Simulation summary

C5RuSe5 (space group C2/c), at 2 GPa
functional: r2SCAN+rVV10+SOC
effective mass of electrons: 4.15 m_e

HfNi3PdSb4Ti2 (space group Pm, No. 6)
functional: r2SCAN
average volume per atom: 18.6 A^3/atom

AgAl (space group Cmcm, No. 63)
functional: r2SCAN
remark: doubtful
unit cell dimension b: 10.45 Å

CaInIrSn (space group Cmc2_1, No. 36), at a pressure of 2 GPa
functional: PET-OMat-S (machine-learned potential)
average volume per atom: 22.3 A^3/atom

CaGeNi2Si (space group P4/nmm, No. 129), in the CaPt2GeSi lattice
functional: MS1
electronic DOS in a window of about ±0.2 eV centered on the Fermi energy: 0.576 states/eV per atom

AlInN2 (space group P21/m)
functional: RPA@r2SCAN
E_form: 0.22 eV/atom

GaHg3Sr (space group I4mm, No. 107)
functional: PBEsol
E_form: -0.39 eV/atom

ordered Ba0.5Ca0.5AgAs (space group P-3m1, No. 164), under uniaxial strain of -1.5% in the [11-20] direction
functional: PET-OMat-S (machine-learned potential)
average volume per atom: 25.3 A^3/atom

iridium monoboride (space group P-6m2, No. 187)
functional: HSE06
calculated band gap: 0.00 eV

ordered Ga0.5Al0.5P0.25As0.75 (space group P3m1, No. 156), +2% [0001] uniaxial strain, lateral dimensions fixed
functional: PBEsol
effective mass of electrons: 0.07 m_e

Y3RuSn3Ge2 (space group P-62m), +1.5% uniaxial strain along [1-100]
functional: r2SCAN+rVV10
average volume per atom: 22.1 A^3/atom

Hg2S4Si (space group I-42m, No. 121)
functional: MACE-MPA-0 (machine-learned potential)
elastic modulus C11: 23.74 GPa
elastic modulus C12: 51.16 GPa
elastic modulus C13: 31.60 GPa
elastic modulus C33: 40.59 GPa
elastic modulus C44: 20.12 GPa

S4Se2Zr3, 2D form
functional: r2SCAN
electron affinity (EA): 5.23 eV

AlSiTa (space group P2_1/m, No. 11)
functional: r2SCAN
electronic DOS in a window of about ±0.4 eV centered on the Fermi energy: 0.337 states/eV per atom

ordered SnS0.4Se0.2Te0.4 (space group C2/m, No. 12), in the Pb5S2SeTe2 lattice
functional: r2SCAN
⟨d_NN⟩: 2.968 Å
mean distance d_avg of the 6 nearest atoms from the Sn site: 3.127 Å

Bi4SSeTe4 (space group R3m), +2% uniaxial strain along [11-20]
functional: HSE06
calculated direct gap E_g,dir: 0.442 eV